Computed values

formula	space group	case	method	low-frequency dielectric constant
trigonal BeCdSSe	P3m1	-	DFT (PBEsol)	8.9
trigonal calcium magnesium arsenide CaMg2As2	P-3m1	under 3 GPa	DFT (PBEsol)	14.6